First-principles data

r2SCAN run on Ru2CrGe (Fm-3m) finished: total magnetic moment per atom = 0.00 μB/atom
HSE06 run on TiVO4 (P212121) finished: total magnetic moment per atom = 0.17 μB/atom
r2SCAN run on LiBa2NCl2 (R3m) finished: total magnetic moment per atom = 0.00 μB/atom
r2SCAN run on VCoB2 (Pnma) finished: total magnetic moment per atom = 0.00 μB/atom
r2SCAN run on SrRuZnP2 (P4/nmm) finished: total magnetic moment per atom = 0.00 μB/atom
r2SCAN run on Hf2Ta2O9 (P2/c) finished: total magnetic moment per atom = 0.00 μB/atom
r2SCAN run on AgCrTe2 (R3m) finished: total magnetic moment per atom = 0.00 μB/atom
r²SCAN+rVV10 run on NaLiGa2Te4 (I-4) finished: total magnetic moment per atom = 0.00 μB/atom